Simulation summary

crystal & symmetry & system & measured & theory & calculated electronic band gap [eV] \\
\hline
Cs2NaGaBr6 & Fm-3m & on the lattice of Cs2NaInBr6 & - & DD-r2SCANH & 4.16 \\
NaScCuAgCl6 & R3 & - & - & HSE06 & 3.73 \\
Zn4SiGeO8 & F-43m & - & - & DD-r2SCANH & 5.23 \\
BaLaZr2O6 & P4/mmm & - & - & r2SCAN & 0.00 \\
AgPt & P4/nmm & - & - & HSE06 & 0.00 \\
AlN & Fm-3m & under +3.6% shear between [110] and [001] & unstrained AlN (adamantine, P63mc): band gap 6.2 eV (300 K) & TPSSh & 5.25 \\
RbNaTeCl6 & P312 & uniaxially strained by -3.6% along [1-100] & - & HSE06 & 3.94 \\
La3Y2LuSb3As3 & Cm & - & - & r2SCAN+rVV10 & 0.00 \\